Simulation summary

r²SCAN gives a single F atom inserted into amorphous Ru70Ta30 (zero-point energy omitted, average of the model structures) (remark: not checked against measurements; an unconverged hop may be higher; for H in metallic glasses such barriers are mostly above the measured ones; a learned potential made the glass) an activation energy of permeability (per atom, from F2 gas) of 0.04 eV.
RPBE on rescaled r²SCAN geometries predicts that an extra He atom in amorphous WSi2 (in one cell, at the highest saddle of the easiest endless path, with nearby atoms W 2.05, Si 2.21, Si 2.36 Å away, without zero-point energy) (remark: not checked against measurements; for H in metallic glasses such barriers are mostly above the measured ones; a learned potential made the glass) has an activation energy of permeation per atom, from He gas of 3.91 eV.
PBEsol on rescaled r²SCAN geometries predicts that a single Ar atom inserted into amorphous Ti35Al15N50 (zero-point energy omitted, average of the model structures) (remark: not checked against measurements; a cell of the glass isn't fully settled; the settled glass's own saddles weren't calculated, which makes the barrier unsure; an unconverged hop may be higher; for H in metallic glasses such barriers are mostly above the measured ones; a learned potential made the glass) has an activation energy of permeation per atom, from Ar gas of 6.89 eV.
r²SCAN predicts that a single Cl atom inserted into amorphous W2C (zero-point energy omitted, average of the model structures) (remark: not checked against measurements; the glass itself settled at a saddle, which makes this unsure; for H in metallic glasses such barriers are mostly above the measured ones; a learned potential made the glass) has an activation energy of permeability (per atom, from Cl2 gas) of 5.44 eV.
RPBE on rescaled r²SCAN geometries predicts that a single N atom inserted into amorphous Ru70Ta30 (in one cell, at the highest saddle of the easiest endless path, with nearby atoms Ru 1.97, Ru 2.00, Ru 2.01, Ru 2.09, Ta 2.13, Ta 2.59 Å away, without zero-point energy) (remark: not checked against measurements; for H in metallic glasses such barriers are mostly above the measured ones; a learned potential made the glass) has an activation energy of permeability (per atom, from N2 gas) of 1.19 eV.
RPBE on rescaled r²SCAN geometries predicts that a single S atom inserted into amorphous W2N (in one cell, at the highest saddle of the easiest endless path, with nearby atoms W 2.28, W 2.28, W 2.32, W 2.36, N 2.40, N 2.58, W 2.86 Å away, without zero-point energy) (remark: not checked against measurements; an unconverged hop may be higher; for H in metallic glasses such barriers are mostly above the measured ones; a learned potential made the glass) has an energy barrier to permeation per permeating atom measured from gas-phase S2 (S = 1) of 1.99 eV.